Calculated properties

Crystal, Space group, Theory, Remark, Magnetic moment [μB/atom]
MgAuInSe2, P3m1, r2SCAN+rVV10, -, 0.0
Zr₂Zn₂Sn, No. 141, r²SCAN, -, 0.0
V₁₁Mn₈Al₅, No. 12, r²SCAN, -, 0.6
Fe₂PdAg, No. 129, r²SCAN, the magnetic order is undecided, 0.7
Co₃Si, No. 194, r²SCAN, -, 1.0
Ag₃GaI₄, No. 63, r2SCAN+rVV10, -, 0.0
MnP-type PdGe, Pnma, r²SCAN, -, 0.0
Ta3Se4, Pnnm, r2SCAN+rVV10, -, 0.0